DFT results

compound & space group & functional & result \\
\hline
orthorhombic CeSbTe & Pnma & r2SCAN+rVV10 & NN Sb–Sb separation 3.04 Å; d$_{NN}$(Ce–Te) 3.21 Å \\
orthorhombic Ca$_{5}$Ge$_{2}$P$_{6}$ & Pbam & r²SCAN & d$_{NN}$(Ge–P) 2.31 Å; d$_{NN}$(Ca–P) 2.86 Å \\
Pd8Au2B & Imm2 & r²SCAN & d$_{NN}$(Pd–B) 2.11 Å; d$_{NN}$(Pd–Au) 2.75 Å \\
monoclinic BaNi$_{3}$FeO$_{8}$ & C2/m & r2SCAN+U & d$_{NN}$(Ni–O) 1.88 Å; d$_{NN}$(Fe–O) 1.99 Å; d$_{NN}$(Ba–O) 2.69 Å \\
monoclinic ordered Rb$_{0.5}$Na$_{1.5}$S & C2/m & r2SCAN+rVV10 & d$_{NN}$(Na–S) 2.69 Å; d$_{NN}$(Rb–S) 3.38 Å \\
tetragonal BaCrPdAs$_{2}$ & I$\bar{4}$m2 & r²SCAN & d$_{NN}$(Cr–As) 2.51 Å; d$_{NN}$(Pd–As) 2.51 Å; d$_{NN}$(Ba–As) 3.47 Å \\
monoclinic Cs$_{2}$LaInCl$_{6}$ & P2$_{1}$/c & r2SCAN+rVV10 & d$_{NN}$(La–Cl) 2.78 Å; d$_{NN}$(In–Cl) 3.07 Å; d$_{NN}$(Cs–Cl) 3.46 Å \\
Sr2MgSnS5 & Cmc21 & r²SCAN & d$_{NN}$(Sn–S) 2.36 Å; d$_{NN}$(Mg–S) 2.44 Å; d$_{NN}$(Sr–S) 2.94 Å \\
tetragonal HfTaAg & P4/nmm & r²SCAN & NN Ag–Ag separation 2.84 Å; NN Ta–Ta separation 2.84 Å; d$_{NN}$(Hf–Ag) 2.91 Å \\
tetragonal Rb$_{2}$MnSbF$_{6}$ & I4/mmm & r2SCAN+U & d$_{NN}$(Mn–F) 2.03 Å; d$_{NN}$(Sb–F) 2.18 Å; d$_{NN}$(Rb–F) 3.09 Å \\
monoclinic Y$_{6}$InSi$_{2}$Te$_{3}$ & C2/m & r2SCAN+rVV10 & d$_{NN}$(Y–Si) 2.88 Å; d$_{NN}$(Y–In) 3.04 Å; d$_{NN}$(Y–Te) 3.04 Å \\
triclinic C$_{6}$H$_{5}$NO$_{5}$S & P$\bar{1}$ & r2SCAN+rVV10 & d$_{NN}$(H–O) 1.00 Å; d$_{NN}$(H–N) 1.03 Å; d$_{NN}$(C–H) 1.08 Å; d$_{NN}$(C–O) 1.21 Å; d$_{NN}$(C–N) 1.34 Å; NN C–C separation 1.38 Å \\